{"compound": "simple cubic bismuth", "method": "MACE-MPA-0 (machine-learned potential)", "VRH shear modulus G [GPa]": 14.28, "E_VRH [GPa]": 38.41, "elastic constant C11 [GPa]": 111.9, "elastic constant C12 [GPa]": 5.91, "elastic constant C44 [GPa]": 3.35, "ν_VRH": 0.345, "experimental value": "Bi (R-3m): shear modulus 12.7 GPa (293 K), Poisson's ratio 0.33 (isotropic); Bi (rhombohedral, R-3m): Young's modulus 32 GPa"}
{"compound": "LaPb2BiO6", "space_group": "R-3, No. 148", "method": "PET-OMat-S (machine-learned potential)", "VRH shear modulus G [GPa]": 34.19, "E_VRH [GPa]": 88.45, "elastic constant C11 [GPa]": 124.8, "elastic constant C12 [GPa]": 68.98, "elastic constant C13 [GPa]": 41.15, "elastic constant C33 [GPa]": 101.4}
{"compound": "AlMo2Mn", "space_group": "F-43m, No. 216", "method": "PET-OMat-S (machine-learned potential)", "remark": "not the ground state", "VRH shear modulus G [GPa]": 69.75, "E_VRH [GPa]": 182.2, "elastic constant C11 [GPa]": 217.3, "elastic constant C12 [GPa]": 126.1, "elastic constant C44 [GPa]": 92.72, "ν_VRH": 0.306}
{"compound": "MnFeIn", "space_group": "Pnma, No. 62", "method": "SevenNet-l3i5 (machine-learned potential)", "remark": "doubtful: it relaxed to a cell whose proportions differ from the given one's by over 8%", "VRH shear modulus G [GPa]": 29.75, "E_VRH [GPa]": 79.65, "ν_VRH": 0.339, "longitudinal sound velocity vl (polycrystalline) [km/s]": 3.910, "transverse sound velocity vt of the polycrystalline aggregate [km/s]": 1.932, "elastic Debye temperature θD [K]": 258.1}
{"compound": "Al3GaS4Te2", "space_group": "Cm", "method": "PET-OMAD-S (machine-learned potential)", "VRH shear modulus G [GPa]": 18.00, "E_VRH [GPa]": 43.32, "ν_VRH": 0.203, "longitudinal sound velocity vl (polycrystalline) [km/s]": 3.695, "transverse sound velocity vt of the polycrystalline aggregate [km/s]": 2.255, "elastic Debye temperature θD [K]": 253.4}
{"compound": "Ge2SnS3", "space_group": "P-3m1, No. 164", "method": "BEEF-vdW", "VRH shear modulus G [GPa]": 38.25, "E_VRH [GPa]": 93.10, "elastic constant C11 [GPa]": 101.4, "elastic constant C12 [GPa]": 23.90, "elastic constant C13 [GPa]": 37.14, "elastic constant C33 [GPa]": 94.37}
{"compound": "Pt2Cu4Al9", "space_group": "P-3m1", "method": "EAM (force field)", "remark": "doubtful: it relaxed to a cell whose proportions differ from the given one's by over 8%", "VRH shear modulus G [GPa]": 7.80, "E_VRH [GPa]": 22.73, "elastic constant C11 [GPa]": 100.3, "elastic constant C12 [GPa]": 98.62, "elastic constant C13 [GPa]": 62.55, "elastic constant C33 [GPa]": 131.7}
{"compound": "CoPt2In3", "space_group": "P-3m1", "method": "DFT-r2SCAN", "remark": "doubtful: the cell is unstable against strain in DFT", "VRH shear modulus G [GPa]": 25.25, "E_VRH [GPa]": 71.06, "elastic constant C11 [GPa]": 188.1, "elastic constant C12 [GPa]": 122.3, "elastic constant C13 [GPa]": 91.66, "elastic constant C33 [GPa]": 170.3}
{"compound": "TiCoNiZn", "space_group": "F-43m, No. 216", "method": "PET-OMat-S (machine-learned potential)", "VRH shear modulus G [GPa]": 47.46, "E_VRH [GPa]": 129.6, "elastic constant C11 [GPa]": 180.1, "elastic constant C12 [GPa]": 149.6, "elastic constant C44 [GPa]": 96.64, "ν_VRH": 0.365}
{"compound": "Sc4Ag2HgAl", "space_group": "R-3m", "method": "DFT-HSE06", "remark": "doubtful: differences from other cells or methods may come from unequal k-meshes, smearings or other settings", "VRH shear modulus G [GPa]": 35.81, "E_VRH [GPa]": 94.15, "elastic constant C11 [GPa]": 151.7, "elastic constant C12 [GPa]": 59.26, "elastic constant C13 [GPa]": 43.29, "elastic constant C33 [GPa]": 167.0}
{"compound": "BiSb5Te9", "space_group": "P3m1, No. 156", "system": "in the unit cell of InSb5Te9", "method": "r²SCAN+D3(BJ)", "VRH shear modulus G [GPa]": 22.57, "E_VRH [GPa]": 55.92, "elastic constant C11 [GPa]": 81.15, "elastic constant C12 [GPa]": 20.75, "elastic constant C13 [GPa]": 22.87}
{"compound": "V2PdSi2", "space_group": "P4/mbm, No. 127", "method": "SevenNet-l3i5 (machine-learned potential)", "VRH shear modulus G [GPa]": 70.74, "E_VRH [GPa]": 188.2, "elastic constant C11 [GPa]": 306.3, "elastic constant C12 [GPa]": 162.0, "elastic constant C13 [GPa]": 161.3, "elastic constant C33 [GPa]": 177.6}
{"compound": "NaPrRuH6", "space_group": "P42/mmc, No. 131", "method": "PET-OMat-S (machine-learned potential)", "VRH shear modulus G [GPa]": 26.87, "E_VRH [GPa]": 69.16, "highest Γ-point phonon frequency of the simulation cell [cm^-1]": 1794, "relative energy vs. F-43m ordering [meV per atom]": 16.07, "ν_VRH": 0.287, "longitudinal sound velocity vl (polycrystalline) [km/s]": 4.391}
{"compound": "In2Al5P3Sb4", "space_group": "R3m, No. 160", "method": "PET-OMat-S (machine-learned potential)", "VRH shear modulus G [GPa]": 27.52, "E_VRH [GPa]": 70.27, "elastic constant C11 [GPa]": 90.63, "elastic constant C12 [GPa]": 33.23, "elastic constant C13 [GPa]": 29.34, "elastic constant C33 [GPa]": 108.0}
{"compound": "PdNi3", "space_group": "I4/mmm, No. 139", "method": "PET-OMat-S (machine-learned potential)", "VRH shear modulus G [GPa]": 77.16, "E_VRH [GPa]": 203.6, "elastic constant C11 [GPa]": 250.8, "elastic constant C12 [GPa]": 157.4, "elastic constant C13 [GPa]": 154.4, "elastic constant C33 [GPa]": 255.2}
{"compound": "divanadium nitride", "space_group": "I41/amd, No. 141", "method": "MACE-MPA-0 (machine-learned potential)", "VRH shear modulus G [GPa]": 62.79, "E_VRH [GPa]": 170.1, "elastic constant C11 [GPa]": 381.1, "elastic constant C12 [GPa]": 180.8, "elastic constant C13 [GPa]": 145.5, "elastic constant C33 [GPa]": 189.9}
{"compound": "Cd2SSe", "space_group": "P3m1, No. 156", "method": "SevenNet-l3i5 (machine-learned potential)", "VRH shear modulus G [GPa]": 14.85, "E_VRH [GPa]": 40.52, "elastic constant C11 [GPa]": 70.05, "elastic constant C12 [GPa]": 41.96, "elastic constant C13 [GPa]": 35.55, "elastic constant C33 [GPa]": 80.47}
{"compound": "AgTi4", "space_group": "R-3m, No. 166", "method": "EAM (force field)", "VRH shear modulus G [GPa]": 31.94, "E_VRH [GPa]": 86.38, "elastic constant C11 [GPa]": 157.2, "elastic constant C12 [GPa]": 75.27, "elastic constant C13 [GPa]": 60.67, "elastic constant C33 [GPa]": 169.4}
{"compound": "Rb2CdPb", "space_group": "Cmcm, No. 63", "method": "SevenNet-l3i5 (machine-learned potential)", "VRH shear modulus G [GPa]": 5.74, "E_VRH [GPa]": 15.07, "ν_VRH": 0.313, "longitudinal sound velocity vl (polycrystalline) [km/s]": 2.144, "transverse sound velocity vt of the polycrystalline aggregate [km/s]": 1.119, "elastic Debye temperature θD [K]": 105.3}
{"compound": "Cs2IrBr5", "space_group": "P4/mmm", "method": "MACE-MPA-0 (machine-learned potential)", "VRH shear modulus G [GPa]": 5.11, "E_VRH [GPa]": 12.72, "elastic constant C11 [GPa]": 14.62, "elastic constant C12 [GPa]": 1.98, "elastic constant C13 [GPa]": 3.83, "elastic constant C33 [GPa]": 32.04}
{"compound": "SrTaSb2", "space_group": "R-3m", "method": "MACE-MPA-0 (machine-learned potential)", "VRH shear modulus G [GPa]": 28.31, "E_VRH [GPa]": 72.45, "elastic constant C11 [GPa]": 85.93, "elastic constant C12 [GPa]": 20.86, "elastic constant C13 [GPa]": 50.76, "elastic constant C33 [GPa]": 90.62}
{"compound": "Ga4P3N", "space_group": "Pm-3m, No. 221", "system": "in the unit cell of Ga4As3N", "method": "PET-OMat-S (machine-learned potential)", "VRH shear modulus G [GPa]": 32.15, "E_VRH [GPa]": 79.18, "elastic constant C11 [GPa]": 89.70, "elastic constant C12 [GPa]": 28.87, "elastic constant C44 [GPa]": 33.36, "ν_VRH": 0.232}
{"compound": "Zr2PtCo3Si4", "space_group": "P-4m2, No. 115", "method": "PET-OMat-S (machine-learned potential)", "VRH shear modulus G [GPa]": 77.59, "E_VRH [GPa]": 203.4, "elastic constant C11 [GPa]": 265.9, "elastic constant C12 [GPa]": 124.2, "elastic constant C13 [GPa]": 136.4, "elastic constant C33 [GPa]": 286.6}
{"compound": "Ba2PtPdSn4", "space_group": "Amm2, No. 38", "method": "MACE-MPA-0 (machine-learned potential)", "VRH shear modulus G [GPa]": 17.01, "E_VRH [GPa]": 45.03, "ν_VRH": 0.323, "longitudinal sound velocity vl (polycrystalline) [km/s]": 2.896, "transverse sound velocity vt of the polycrystalline aggregate [km/s]": 1.480, "elastic Debye temperature θD [K]": 162.4}
{"compound": "Ti2RhNiAg2Al2", "space_group": "F222", "method": "PET-OMat-S (machine-learned potential)", "VRH shear modulus G [GPa]": 23.03, "E_VRH [GPa]": 64.74, "highest Γ-point phonon frequency of the simulation cell [cm^-1]": 321.5, "relative energy vs. P-4m2 ordering [meV per atom]": 78.85, "ν_VRH": 0.406, "longitudinal sound velocity vl (polycrystalline) [km/s]": 4.526}
{"compound": "Ti4InO3", "space_group": "P63/mmc", "system": "on the lattice of Ti4InN3", "method": "MACE-MPA-0 (machine-learned potential)", "VRH shear modulus G [GPa]": 58.72, "E_VRH [GPa]": 156.2, "elastic constant C11 [GPa]": 196.8, "elastic constant C12 [GPa]": 102.7, "elastic constant C13 [GPa]": 132.1, "elastic constant C33 [GPa]": 299.3}
{"compound": "Ag4Sn", "space_group": "R-3m, No. 166", "method": "PET-OMat-S (machine-learned potential)", "VRH shear modulus G [GPa]": 13.11, "E_VRH [GPa]": 37.11, "elastic constant C11 [GPa]": 94.23, "elastic constant C12 [GPa]": 75.63, "elastic constant C13 [GPa]": 48.10, "elastic constant C33 [GPa]": 128.5}
{"compound": "MgCuGaTe3", "space_group": "Cm, No. 8", "method": "DFT-PBEsol", "VRH shear modulus G [GPa]": 18.48, "E_VRH [GPa]": 49.10, "ν_VRH": 0.329, "longitudinal sound velocity vl (polycrystalline) [km/s]": 3.740, "transverse sound velocity vt of the polycrystalline aggregate [km/s]": 1.890}
{"compound": "Ti6FeGa2", "space_group": "P-62m, No. 189", "method": "MACE-MPA-0 (machine-learned potential)", "VRH shear modulus G [GPa]": 48.43, "E_VRH [GPa]": 126.8, "elastic constant C11 [GPa]": 173.5, "elastic constant C12 [GPa]": 80.75, "elastic constant C13 [GPa]": 87.28, "elastic constant C33 [GPa]": 140.2}
{"compound": "SrPt2Zn3", "space_group": "P6/mmm", "method": "PET-OMat-S (machine-learned potential)", "VRH shear modulus G [GPa]": 36.40, "E_VRH [GPa]": 95.59, "elastic constant C11 [GPa]": 114.5, "elastic constant C12 [GPa]": 44.59, "elastic constant C13 [GPa]": 79.91, "elastic constant C33 [GPa]": 179.5}
{"compound": "MnPtTe", "space_group": "R3m", "method": "SevenNet-0 (machine-learned potential)", "VRH shear modulus G [GPa]": 4.93, "E_VRH [GPa]": 14.55, "elastic constant C11 [GPa]": 102.9, "elastic constant C12 [GPa]": 93.35, "elastic constant C13 [GPa]": 94.64, "elastic constant C33 [GPa]": 101.9}
{"compound": "SrAg4Zn", "space_group": "P-6m2, No. 187", "method": "HISS", "VRH shear modulus G [GPa]": 26.03, "E_VRH [GPa]": 68.09, "elastic constant C11 [GPa]": 89.44, "elastic constant C12 [GPa]": 36.72, "elastic constant C13 [GPa]": 41.90, "elastic constant C33 [GPa]": 116.9}